Calculated properties

crystal, symmetry, theory, result, expt.
triclinic Ca2CoIrO6, P-1, r²SCAN+U shifted to the HSE06 gap, "principal refractive index at 589 nm (32° from b) 2.79; refractive index at 589 nm for light polarized nearly perpendicular to the ab plane 2.60; n (λ = 589 nm, E at 6° to a) 2.60", -
Zn2P4O12·8H2O, P-1, r²SCAN shifted to the HSE06 gap, "principal refractive index at 589 nm (34° from b) 1.52; n (λ = 589 nm, E at 20° to a) 1.52; n (λ = 589 nm, E at 44° to c) 1.55", -
maricite NaNiPO4, Pnma, r²SCAN+U shifted to the HSE06 gap, real part of the refractive index for E ∥ a at 589 nm 1.71; real part of the refractive index for E ∥ b at 589 nm 1.73; RI at 589 nm (along c) 1.72, -
triclinic C4H10N8O6, P-1, r²SCAN+rVV10 shifted to the HSE06 gap, "principal refractive index at 589 nm (34° from b) 1.46; n (λ = 589 nm, E at 7° to c) 2.02; n (λ = 589 nm, E at 40° to a) 2.11", -
monoclinic Na3La2UTe6, C2/m, r²SCAN+rVV10 shifted to the HSE06 gap, "n (λ = 589 nm, E at 52° to c) 2.53; n (λ = 589 nm, E at 34° to a) 2.57; principal refractive index at 589 nm (23° from b) 2.68", -
WHCl6, P-1, r²SCAN+U+rVV10 shifted to the HSE06 gap, "n (λ = 589 nm, E at 30° to c) 2.16; principal refractive index at 589 nm (35° from b) 2.58; n (λ = 589 nm, E at 60° to c) 2.78", -
K(NH3)2Cl, C2/c, r²SCAN+rVV10 shifted to the HSE06 gap, "n (λ = 589 nm, E at 15° to a) 1.56; real part of the refractive index for E ∥ b at 589 nm 1.57; n (λ = 589 nm, E at 41° to c) 1.59", -
monoclinic RbMnCrSe3, P2_1/m, r²SCAN+rVV10 shifted to the HSE06 gap, "n (λ = 589 nm, E at 23° to a) 2.58; real part of the refractive index for E ∥ b at 589 nm 3.07; n (λ = 589 nm, E at 46° to c) 3.24", -
monoclinic Li4SnIrO6, C2, r²SCAN shifted to the HSE06 gap, "real part of the refractive index for E ∥ b at 589 nm 3.14; n (λ = 589 nm, E at 5° to a) 1.52; refractive index at 589 nm for light polarized nearly perpendicular to the ab plane 2.13", -
orthorhombic As2Se3, Pnma, r²SCAN+rVV10 shifted to the HSE06 gap, real part of the refractive index for E ∥ a at 589 nm 3.97; real part of the refractive index for E ∥ b at 589 nm 5.81; RI at 589 nm (along c) 4.79, "As2Se3 (amorphous, glass): refractive index 2.8 (at 1060 nm); As2Se3 (phase not stated): refractive index 2.9 (single crystal, at 20000 nm, along c)"
tetragonal PrNd4N5, I4, r²SCAN shifted to the HSE06 gap, ordinary refractive index at 589 nm 2.81; RI at 589 nm (along c) 3.01, -
triclinic C14H18Ag2I4N2, P-1, r²SCAN+rVV10 shifted to the HSE06 gap, "principal refractive index at 589 nm (31° from b) 1.89; n (λ = 589 nm, E at 11° to c) 2.01; n (λ = 589 nm, E at 51° to a) 2.09", -